| Formula | Symmetry | System | Method | Remark | Result |
|---|---|---|---|---|---|
| BaZn2O3 | Immm | on the lattice of SrZn2O3 | PBEsol | - | calculated band gap 1.67 eV |
| Cu3Pb | Pmmn | - | PET-OMat-S (machine-learned potential) | - | lowest optical phonon at the zone centre (negative if imaginary) 48.03 cm⁻¹ |
| Nb2Re2S5Te3 | P3m1 | +2% biaxial strain in (0001), no Poisson relaxation | LDA | - | density of states within about 0.4 eV of the Fermi level 0.749 states/eV per atom |
| Ga7N5P2 | I-4m2 | uniaxially strained by -2% along [001] | r2SCAN | - | mean transverse strain 0.692 % |
| Fe2Co3PtNi2 | Pmm2 | - | EAM (force field) | - | bulk modulus 173 GPa |
| KAgPtF6 | P312 | +2% biaxial strain in the (0001) plane | B3LYP | - | calculated band gap 4.44 eV |
| Mo2S3Te | - | sheet | r2SCAN+rVV10 | doubtful | electron affinity 4.70 eV |
| Nb2AlC MAX phase | P63/mmc | - | WC | - | density of states within about 0.2 eV of the Fermi level 0.400 states/eV per atom |
| WNi2 | Cmcm | ε_biax = -2% in the (001) plane | PBEsol | - | calculated band gap 0.00 eV |
| Cr2Ir2Co2GaSi | P-4m2 | - | r2SCAN | - | density of states within about 0.2 eV of the Fermi level 0.419 states/eV per atom; spin polarisation near the Fermi level 93.25 %; shear modulus (Hill average) 89.48 GPa; Young's modulus (Hill average) 238.0 GPa; elastic constant C11 396.2 GPa; elastic constant C12 106.5 GPa |
| C7H8N2O2 | P-1 | - | DSH | - | calculated band gap 4.58 eV |
| Ni5InAs | P4/mmm | - | SevenNet-0 (machine-learned potential) | - | lowest optical phonon at the zone centre (negative if imaginary) 89.04 cm⁻¹ |